First-principles data

crystal, space group, case, theory, result
LaNi2SnSb, P4/nmm, Sb-121 Mossbauer data, r2SCAN, Sb isomer shift δ (vs. InSb) 2.17 mm/s; quadrupole coupling eQV_zz at the Sb site -1.11 mm/s; zz component of the Sb electric-field-gradient tensor in its principal axis system 2.53 ×10²¹ V/m²; electric field gradient asymmetry η at the antimony nucleus 0.00
La5Al2Sb, I4/mcm, Sb-121 Mossbauer data, r2SCAN, Sb isomer shift δ (vs. InSb) 1.44 mm/s; quadrupole coupling eQV_zz at the Sb site 0.60 mm/s; zz component of the Sb electric-field-gradient tensor in its principal axis system -1.36 ×10²¹ V/m²; electric field gradient asymmetry η at the antimony nucleus 0.00
Ba2Pd6SiSb, R-3m, 121Sb Mössbauer spectrum, r2SCAN, Sb isomer shift δ (vs. InSb) 2.67 mm/s; quadrupole coupling eQV_zz at the Sb site -1.96 mm/s; zz component of the Sb electric-field-gradient tensor in its principal axis system 4.47 ×10²¹ V/m²; electric field gradient asymmetry η at the antimony nucleus 0.00
LiGeSbTe3, P3m1, 121Sb Mössbauer spectrum, r²SCAN+rVV10, Sb isomer shift δ (vs. InSb) -6.64 mm/s; quadrupole coupling eQV_zz at the Sb site -1.22 mm/s; zz component of the Sb electric-field-gradient tensor in its principal axis system 2.78 ×10²¹ V/m²; electric field gradient asymmetry η at the antimony nucleus 0.00
Rb2TlSb, P2_1/m, Sb-121 Mossbauer data, r²SCAN+rVV10, Sb isomer shift δ (vs. InSb) 0.13 mm/s; quadrupole coupling eQV_zz at the Sb site -3.72 mm/s; zz component of the Sb electric-field-gradient tensor in its principal axis system 8.48 ×10²¹ V/m²; electric field gradient asymmetry η at the antimony nucleus 0.32
KBi2SbO6, R3, Sb-121 Mossbauer data, r2SCAN, Sb isomer shift δ (vs. InSb) 7.37 mm/s; quadrupole coupling eQV_zz at the Sb site -0.75 mm/s; zz component of the Sb electric-field-gradient tensor in its principal axis system 1.70 ×10²¹ V/m²; electric field gradient asymmetry η at the antimony nucleus 0.00
Li3ErSb2, P-3m1, Sb-121 Mossbauer data, r2SCAN, Sb isomer shift δ (vs. InSb) 1.78 mm/s; quadrupole coupling eQV_zz at the Sb site -0.18 mm/s; zz component of the Sb electric-field-gradient tensor in its principal axis system 0.40 ×10²¹ V/m²; electric field gradient asymmetry η at the antimony nucleus 0.00
TiFeSb, F-43m, 121Sb Mössbauer spectrum, r2SCAN, Sb isomer shift δ (vs. InSb) 2.77 mm/s; quadrupole coupling eQV_zz at the Sb site 0.00 mm/s
LiSbTe3O12, P2, 121Sb Mössbauer spectrum, r2SCAN, Sb isomer shift δ (vs. InSb) 8.13 mm/s; quadrupole coupling eQV_zz at the Sb site 2.44 mm/s; zz component of the Sb electric-field-gradient tensor in its principal axis system -5.57 ×10²¹ V/m²; electric field gradient asymmetry η at the antimony nucleus 0.07
La3IrSb, Pnma, Sb-121 Mossbauer data, r²SCAN+rVV10, Sb isomer shift δ (vs. InSb) 1.20 mm/s; quadrupole coupling eQV_zz at the Sb site -1.63 mm/s; zz component of the Sb electric-field-gradient tensor in its principal axis system 3.71 ×10²¹ V/m²; electric field gradient asymmetry η at the antimony nucleus 0.28
Ba6BiSb2P, P2_1/c, Sb-121 Mossbauer data, r²SCAN+rVV10, Sb isomer shift δ (vs. InSb) 0.86 mm/s; quadrupole coupling eQV_zz at the Sb site 2.87 mm/s; zz component of the Sb electric-field-gradient tensor in its principal axis system -6.55 ×10²¹ V/m²; electric field gradient asymmetry η at the antimony nucleus 0.62
SbCl4F, I-4, Sb-121 Mossbauer data, r²SCAN+rVV10, Sb isomer shift δ (vs. InSb) 4.96 mm/s; quadrupole coupling eQV_zz at the Sb site 6.45 mm/s; zz component of the Sb electric-field-gradient tensor in its principal axis system -14.7 ×10²¹ V/m²; electric field gradient asymmetry η at the antimony nucleus 0.88
RhSnSbO6, P4_2nm, Sb-121 Mossbauer data, r2SCAN, Sb isomer shift δ (vs. InSb) 7.54 mm/s; quadrupole coupling eQV_zz at the Sb site 2.20 mm/s; zz component of the Sb electric-field-gradient tensor in its principal axis system -5.01 ×10²¹ V/m²; electric field gradient asymmetry η at the antimony nucleus 0.71
NbV2Sb, Ama2, 121Sb Mössbauer spectrum, r2SCAN, Sb isomer shift δ (vs. InSb) 3.42 mm/s; quadrupole coupling eQV_zz at the Sb site -1.34 mm/s; zz component of the Sb electric-field-gradient tensor in its principal axis system 3.06 ×10²¹ V/m²; electric field gradient asymmetry η at the antimony nucleus 0.16
CrNi5Sb, P4/mmm, Sb-121 Mossbauer data, r2SCAN, Sb isomer shift δ (vs. InSb) 1.54 mm/s; quadrupole coupling eQV_zz at the Sb site 4.09 mm/s; zz component of the Sb electric-field-gradient tensor in its principal axis system -9.33 ×10²¹ V/m²; electric field gradient asymmetry η at the antimony nucleus 0.00
PrSbTe, P4/nmm, Sb-121 Mossbauer data, r²SCAN+rVV10, Sb isomer shift δ (vs. InSb) -1.13 mm/s; quadrupole coupling eQV_zz at the Sb site 19.79 mm/s; zz component of the Sb electric-field-gradient tensor in its principal axis system -45.1 ×10²¹ V/m²; electric field gradient asymmetry η at the antimony nucleus 0.00